- RbNdS2 (R-3m): HSE06 (remark: 4f levels left out) theoretical direct band gap 3.54 eV
- Sr$_{2}$ScTaO$_{6}$ (I4/m, #87): r2SCAN mass density 6.31 g/cm3, ΔE vs. competing phases -75 meV/atom, cohesion energy 6.76 eV per atom
- Li$_{2}$CuVS$_{4}$ (I$\bar{4}$, #82): HSE06 theoretical VBM–CBM gap 1.53 eV
- AgAc$_{2}$O$_{4}$ (I4/mmm, #139): r2SCAN formation energy per atom -2.71 eV per atom